First-principles data

Formula; System; Method; Remark; Result
gaseous Sb(OEt)2; name: diethoxoantimony; ωB97X-D3(BJ); -; zero-point energy 3.835 eV
methylated a-SiO2 slab modeling SiOCH, bearing 2.8 Si-CH3 groups and 1.4 OH groups per nm²; "reaction [C4H11O3Si]* + Ru(tmm)(CO)3 → [C4H11O3Si]Ru(tmm)(CO)2* + CO (Ru(tmm)(CO)3 = tricarbonyl(trimethylenemethane)ruthenium) at a full inhibitor layer of butyltrihydroxysilane (bound by Si(nBu)(OH)3 → SiC4H11O3* + H*; 2.8 per nm²), 1.45 nm² surface unit cell"; r2SCAN+rVV10; "not checked against measurements; one patch of a glass that a learned potential made; the slab may have a lower form"; "reaction energy (from the separated reactants to the adsorbed products) 0.84 eV; reaction energy (from the separated reactants to the separated products) 0.98 eV"